ZrSnSe3Te [P3m1], point defect In_{Sn}, 1 in 4 / PBE+D3(BJ) / N(E) within ~0.4 eV of EF 0.280 states/eV per atom
lacunar spinel GaNb4Se8, point defect Ga_{Nb}⁰, 26-atom cell / WC / N(E) within ~0.4 eV of EF 0.454 states/eV per atom
TiNbGe2 [Amm2], point defect Ag_{Ti}, 11.1% Ag / DFT (PBEsol) / N(E) within ~0.4 eV of EF 0.637 states/eV per atom
Si6C5Ge [P1], point defect v_{Si}⁰ (site 4 of 6), 24-atom cell / DFT (PBEsol) / N(E) within ~0.4 eV of EF 0.154 states/eV per atom
Li2FeNiO4 [I-4m2], point defect v_{Li}⁰ (site 1 of 2), 32-atom cell / DFT-LDA (remark: doubtful) / N(E) within ~0.4 eV of EF 0.530 states/eV per atom / spin polarisation near the Fermi level -42.35 % / total spin magnetic moment of the cell 11.76 μ_B
TiTaCN [R3m], point defect C_{i}⁰, 28-atom cell / r2SCAN+SOC / N(E) within ~0.4 eV of EF 0.327 states/eV per atom
In2AlN2As [Pm] / DFT (PBEsol) / N(E) within ~0.4 eV of EF 0.117 states/eV per atom
fcc La [Fm-3m] / WC / N(E) within ~0.4 eV of EF 1.679 states/eV per atom
ordered BaSi1.75Ge0.25 [C2] / DFT (PBEsol) / N(E) within ~0.4 eV of EF 0.329 states/eV per atom / ΔH_mix relative to BaGe2 (I41/amd) and BaSi2 (I41/amd) 1.215 meV per atom
PtCuAl3 [P-3m1], point defect Zn_{Al} (next to 6 Al, 1 Cu and 4 Pt), 1 in 18 / DFT (PBEsol) / N(E) within ~0.4 eV of EF 0.179 states/eV per atom
CSi7 [Amm2], point defect v_{Si}⁰ (site 2 of 5), 32-atom cell / DFT (PBE) / N(E) within ~0.4 eV of EF 0.175 states/eV per atom
C15 ZrMn2 [Fd-3m], point defect Mn_{Zr}⁰, 24-atom cell / DFT (PBEsol) (remark: doubtful) / N(E) within ~0.4 eV of EF 1.284 states/eV per atom / total spin magnetic moment of the cell 13.84 μ_B
D022 NbAl3 [I4/mmm] / AM05 / N(E) within ~0.4 eV of EF 0.158 states/eV per atom
ZrGa2 [Cmmm], point defect Zn_{Ga} (site 2 of 3), 12.5% Zn / DFT (PBEsol) / N(E) within ~0.4 eV of EF 0.413 states/eV per atom
YGe3 [C2/c] / DFT (r2SCAN) / N(E) within ~0.4 eV of EF 0.308 states/eV per atom
HfSc3N4 [Pm-3m] / WC (remark: doubtful) / N(E) within ~0.4 eV of EF 0.147 states/eV per atom
BaReO3 [R-3m], point defect Fe_{Re}, under +1.5% of biaxial strain in the (111) plane (on the ordered crystal's own axes), 25% Fe / vdW-DF-cx (remark: doubtful) / N(E) within ~0.4 eV of EF 0.641 states/eV per atom
Fe5PtNi4 [Pmmm] / SCAN / N(E) within ~0.4 eV of EF 0.621 states/eV per atom / spin polarisation near the Fermi level -53.14 % / largest local spin magnetic moment μ_spin 3.051 μ_B
ScTaPt2Ga2 [Pmc2_1] / vdW-DF-cx / N(E) within ~0.4 eV of EF 0.630 states/eV per atom
ε-hafnium dihydride [I4/mmm] / DFT (PBEsol) / N(E) within ~0.4 eV of EF 0.190 states/eV per atom
α-Rh2As, point defect Sb_{As}, 25% Sb / DFT-LDA / N(E) within ~0.4 eV of EF 0.403 states/eV per atom
PdAs2 [Pa-3] / TPSS / N(E) within ~0.4 eV of EF 0.260 states/eV per atom
InBTeF4 [F-43m], point defect Te_{In}⁰, 28-atom cell / DFT (PBE) (remark: doubtful: the average over energy may be far from the value at the Fermi level itself, and can even change the other way) / N(E) within ~0.4 eV of EF 0.203 states/eV per atom
BiSb3 [R3m], Ge substituting for Sb (next to 6 Sb), 1 in 21 / DFT (PBE) / N(E) within ~0.4 eV of EF 0.224 states/eV per atom
Nb2Cr2CN [P4mm], point defect Ta_{Nb} (next to 4 C and 1 N), 1 in 8 / DFT (PBEsol) / N(E) within ~0.4 eV of EF 0.444 states/eV per atom
YCI, point defect v_{C}⁰ in a sheet, 24-atom cell / DFT (PBE) / N(E) within ~0.4 eV of EF 0.234 states/eV per atom
Sr2PdAu3Ge4 [C222] / DFT (r2SCAN) / N(E) within ~0.4 eV of EF 0.361 states/eV per atom / ΔH_mix relative to SrPd2Ge2 (I4/mmm) and SrAu2Ge2 (I4/mmm) -1.559 meV per atom
Hf5CN4 [R-3m] / DFT-LDA (remark: doubtful) / N(E) within ~0.4 eV of EF 0.255 states/eV per atom
NbMoN2 [P3m1], neutral Mo vacancy (site 2 of 2), 32-atom cell / AM05 / N(E) within ~0.4 eV of EF 0.352 states/eV per atom
GdTh2Fe9 [R3m] / DFT (r2SCAN) / N(E) within ~0.4 eV of EF 0.781 states/eV per atom / spin polarisation near the Fermi level -49.12 % / largest local spin magnetic moment μ_spin 6.490 μ_B
InAl3C3 [P-6m2] / DFT (r2SCAN) / N(E) within ~0.4 eV of EF 0.212 states/eV per atom
RuWO5 [Amm2], F substituting for O (next to 2 Ru and 1 W), 20% F / DFT (PBEsol) / N(E) within ~0.4 eV of EF 0.327 states/eV per atom